First-principles data

When the band of the symmetric C-H stretch of CH3 bonded to N (mixed with the C-H stretch of CH3 bonded to N; 6 modes per cell) at the reacting site after the step Hf-O-H* + Hf(NMe2)4 → Hf-O-Hf(NMe2)3* + HNMe2 (earlier: HfCl4 binds at O-H and loses Cl as HCl, then H2O replaces the grafted group's Cl with OH, releasing HCl (three times)) on α-cristobalite SiO2(101) slab bearing 4.9 single silanols (≡Si-OH) per square nanometer of surface (1.6 nm² cell) is calculated with r2SCAN+rVV10 (remark: not checked against measurements; the product may have lower forms), the infrared band strength per cell for out-of-plane polarisation is 190 km/mol.